BH3* → BH2* + H* on Ru(10-15) / RPBE//rev-vdW-DF2 / activation energy from the adsorbed reactant: 0.06 eV / saddle-point energy with respect to the gaseous reactant: -2.20 eV
amorphous In-Ga-O with In:Ga = 1:1, Ga atom (bonded to 4 O; to 5 O without the defect; 3.94 Å from the defect) at an O vacancy (charge +2; the missing O was bonded to 4 In; nearest metals In at 2.1 Å, In at 2.2 Å, In at 2.5 Å, In at 2.7 Å and Ga at 3.7 Å) / r2SCAN (remark: not checked against measurements; a learned potential made the glass; without the cell's charged background, about 0.2 eV higher per unit of positive charge; with the core hole its sign may differ) / initial-state gallium 1s core-electron binding energy minus its mean value in the film without defects: 0.17 eV / initial-state Ga 1s core-level binding energy shift relative to the same atom in the defect-free structure: 0.01 eV
gaseous GeO(OH)⁺, singlet, cation of: hydroxooxogermanium / ωB97X-D3(BJ) / zero-point vibrational energy (ZPVE): 0.427 eV
near-interfacial V_O defect with one N atom added, a-Al2O3 on a-InGaZnO4, depth in a-InGaZnO4 = 1.5 Å, relative to interface 1 / r2SCAN (remark: one site in one model; the glass itself may hold the carrier; the passivant doesn't stay bonded at the defect; the defect moves or rebonds away from this site; its depth differs with its charge; the same calculation in HSE06 missed its lab check) / +4/+2 CTL referenced to the VBM of amorphous InGaZnO4: 0.75 eV